Simulation summary

Mo2CoNiSi2(11-20) (space group R3m), 5.8-Å-thick slab by r2SCAN+rVV10 => D(E) averaged from about 0.2 eV below to about 0.2 eV above EF 0.838 states/eV per atom
NiVO4(001) (space group C2/m), 12.0-Å-thick slab by HISS => magnetic moment per atom 0.17 μB per atom